Calculated properties

Crystal; Case; Method; Bond length C-C [Å]; Bond length C-Si [Å]; Height above the adsorbate-free surface's top heavy atom [Å]
bare Cu(111); C atom (bonded to 2 C and Si) of intact adsorbed SiPh(OMe)3, coverage 0.67 per nm²; r2SCAN+rVV10; 1.41; 1.84; 2.6